Simulation summary

When Mg8Au2In (space group C2/m) is calculated with r²SCAN, the absorption cross section per unit volume of a small sphere in water from 400 to 700 nm is 11 μm²/μm³ and the absorption cross section per unit volume of a small sphere in water from 700 to 1350 nm is 2.2 μm²/μm³.